Calculated properties

formula & case & theory & remark & ΔE$_{a}$ vs Ta self-diffusion, vacancy hop (barrier difference − binding) [eV] \\
\hline
Li on Ta's site in amorphous Cu50Ta50 & mean over sites & PBEsol on r²SCAN geometries & the same calculation in r2SCAN missed its lab check; a learned potential made the glass; some hops end in hardly any well; only 1 site gave a value; sites were chosen for an easy hop of the host's atom & -0.85 \\
substitutional silicon on an tantalum site in a-TaB$_{2}$ & sample mean, one value per site & PBEsol on r²SCAN geometries & not checked against measurements; a learned potential made the glass; only 2 sites gave a value; sites were chosen for an easy hop of the host's atom & -1.96 \\
Bi on Ta's site in amorphous Cu50Ta50 & mean over sites & PBEsol on r²SCAN geometries & the same calculation in r2SCAN missed its lab check; a learned potential made the glass; some hops end in hardly any well; only 2 sites gave a value; sites were chosen for an easy hop of the host's atom & -0.89 \\